Calculated properties

Formula	Space group	Theory	Remark	LO phonon at Γ [cm⁻¹]	observed
β-Mo2Bi2O9	-	PBEsol	the highest of several in any direction	907	-
CdCl2	R-3m	r2SCAN+D4	the highest of several in any direction	237	-
pyrochlore Zr2Nd2O7	-	PBE0	the highest of several	678	-
1T-ZrS2	-	PBE0	the highest of several in any direction	359	-
monoclinic WZnO4	-	LDA	the highest of several in any direction	888	-
calcite-type FeBO3	-	RPBE	the highest of several in any direction	1235	-
wurtzite ZnO	P63mc	HSEsol	the highest of several in any direction	599	zone-centre LO phonon 588 cm⁻¹ (wurtzite, 298 K, E1, Raman)
rock-salt EuSe	-	optB86b-vdW	the same as its TO mode, since it is a metal in this method	146	zone-centre LO phonon 189 cm⁻¹ (cubic, 2 K, IR measurement)